LAK run on φ-AgIn₂ (space group I4/mcm, no. 140) (remark: doubtful) finished: D(E) averaged from about 0.4 eV below to about 0.4 eV above EF = 0.417 states/eV per atom
PET-OMat-S+D3(BJ) (machine-learned potential) run on WSTe (space group P-3m1, no. 164), tellurium-site iodine, ε_biaxial = -2.25%, strain plane (0001) in the ordered-cell basis, doping level 1/8 finished: energy of substitution = 0.72 eV
r²SCAN+rVV10 run on Bi₃Sb₅S₆Se₆, isolated sheet (remark: doubtful: it includes the strain energy of another functional's geometry) finished: ΔHf = -0.31 eV per atom
DFT-PBEsol run on NaO₄I (space group C2/c, no. 15), oxygen-site fluorine, 1 out of 16 finished: calculated largest energy gap near the Fermi level = 1.985 eV, calculated energy separation between the highest filled and lowest empty states = 0.193 eV